ordered GaTe0.5Se0.25S0.25 (P3m1, No. 156)
functional: PET-OMAD-S+D3(BJ) (machine-learned potential)
incompressibility: 37 GPa

NaAgB2Te4 (I422, No. 97)
functional: PET-OMat-S (machine-learned potential)
lowest zone-center optical phonon frequency (negative if imaginary): -51.22 cm-1

InAgSe (Pmmm, No. 47), at 15 GPa
functional: revPBE
density of states within about 0.4 eV of the Fermi energy: 0.373 states/eV per atom

Zn2SeTe (R3m)
functional: AM05
cell volume per atom: 26.1 Å3/atom